Pt2TaS3Se3 [Cm, No. 8], atomically thin sheet, 1 layer / r²SCAN+D3(BJ) / near-Fermi-level density of states (DOS, window half-width ≈ 0.2 eV) 0.362 states/eV per atom